DFT results

BMe3 adsorbed on bare Ir(111) (molecular adsorbate, areal density 0.98 nm⁻²) was studied in r2SCAN+rVV10 (remark: at best metastable, as a reacted form is lower in r2SCAN+rVV10), where its shortest adsorbate–surface B–Ir distance equals 2.55 Å, its shortest adsorbate–surface C–Ir distance equals 2.36 Å, its shortest adsorbate–surface H–Ir distance equals 1.85 Å, its largest change in C–H bond distance upon adsorption equals 0.076 Å and its largest change in B–C bond distance upon adsorption equals 0.042 Å.
Within RPBE//rev-vdW-DF2, the bond scission of adsorbed CH<sub>2</sub>CC that gives CHCC* and H* on tungsten (110) is found to have an activation energy from the adsorbed reactant of 0.94 eV.